{"compound": "(2×1)-reconstructed Ge(100) surface with each dimer atom capped by a single H", "system": "etch step (*Ge)2(*GeH)GeH + HF(g) → (*Ge)2(*GeH)GeF + H2(g) (HF replacing H), 1.28 nm² surface cell", "method": "r2SCAN+rVV10", "change in zero-point energy from the adsorbed reactant to the transition state [eV]": -0.09, "ΔE_ZPE of the transition state vs. separated reactants [eV]": -0.05, "zero-point contribution to the adsorption energy of the reactant [eV]": 0.04, "zero-point energy correction to the reaction energy from separated reactants to separated products [eV]": -0.12}